First-principles data

ordered NaTa0.75Nb0.25O3 (Im-3m, #229) by DFT-LDA (remark: doubtful: the cell and its end members may not have kept one structure) => enthalpy of mixing ΔH_mix from the Pm-3m end members NaTaO3 and NaNbO3 0.173 meV atom⁻¹